Simulation summary

When tetragonal LiZn$_{2}$GaS$_{4}$ (I$\bar{4}$2m, No. 121) is calculated with r2SCAN+D4, the harmonic average of the effective mass of holes over crystal directions is 0.595 m0.

When monoclinic Ag$_{3}$ScIn$_{2}$Te$_{6}$ (C2, No. 5) is calculated with r2SCAN+D3(BJ) (remark: without LO-TO splitting), the highest optical phonon frequency at Γ is 239 cm-1.

When monoclinic NaTlFe$_{2}$Te$_{4}$ (C2, No. 5) is calculated with GGA-PBEsol, the net spin moment is 0.0 Bohr magnetons per atom.

When orthorhombic RuNiGaSi (Pmmm, No. 47) is calculated with PET-OMat-S (machine-learned potential), the softest optical mode frequency at q = 0 (negative if unstable) is 108.1 cm-1.

We ran GGA-PBEsol on cubic MgY$_{3}$C (Pm$\bar{3}$m, No. 221) (remark: doubtful) and found that its electronic MFP λ$_{e}$ (T = 300 K) is 1.249 nm.

We ran HSE on Cu4SiGeTe6 (Cm) and found that its formation energy is -0.2 eV atom⁻¹.

When rhombohedral Li$_{4}$BaSb$_{2}$ (R$\bar{3}$m, No. 166) (using the Li$_{4}$BaAs$_{2}$ cell parameters) is calculated with r2SCANh, the theoretical smallest direct gap is 1.602 eV.

We ran GGA-PBEsol on tetragonal Ti$_{4}$Cr$_{4}$C$_{3}$N (I4mm, No. 107) (remark: without LO-TO splitting) and found that its highest optical phonon frequency at Γ is 687 cm-1.

When tetragonal Mg$_{2}$ScGe (P4/mmm, No. 123) is calculated with rVV10, the formation energy is -0.3 eV atom⁻¹.

When cubic CsKTa$_{2}$O$_{6}$ (Fm$\bar{3}$m, No. 225) is calculated with HSE, the formation energy is -2.6 eV atom⁻¹.

We ran GGA-PBEsol on InAl2Bi3 (Imm2) (remark: metallic, and in good metals electrons carry most of the heat; the lattice part leaves out scattering by electrons, so may be too high) and found that its softest optical mode frequency at q = 0 (negative if unstable) is 29.76 cm-1, its κ$_{l}$,avg (300 K) is 6.225 W/(m·K) and its mean κ$_{lat}$ of the monoisotopic crystal at T = 300 K is 6.227 W/(m·K).

When AsTe2 (C2/m) is calculated with vdW-DF3-opt1, the mean atomic volume is 28 Å^3/atom.

We ran r²SCAN on Y2NiAg (Amm2) (on the lattice of Y2PtAg) (remark: without LO-TO splitting) and found that its highest optical phonon frequency at Γ is 171 cm-1.

We ran r²SCAN on trigonal Na$_{2}$PbCl$_{6}$ (sodium hexachloroplumbate) (P$\bar{3}$m1, No. 164) (remark: doubtful: two programs disagree under PBEsol) and found that its harmonic average of the effective mass of holes over crystal directions is 1.935 m0.

We ran GW (G₀W₀@r2SCAN) on hexagonal SrCaNCl (P$\bar{6}$m2, No. 187) and found that its theoretical smallest direct gap is 3.717 eV.

When tetragonal Rb$_{2}$ZnSnTe$_{4}$ (I$\bar{4}$2m, No. 121) is calculated with DFT-LDA, the mean atomic volume is 33 Å^3/atom.